MoP (P-6m2), isolated 1.11 nm thick (0001) slab, thickness 7 atomic layers, two Mo-terminated surfaces, plus an ordered top-side Cl adlayer, areal density 5.5 at./nm²
functional: r2SCAN meta-GGA
remark: not checked against measurements; the adsorbed atoms are so close that they probably repel and overlap
chlorine adsorption energy ΔE_ads per adatom (referenced to ½ Cl2, negative if favorable, without zero-point correction): -3.25 eV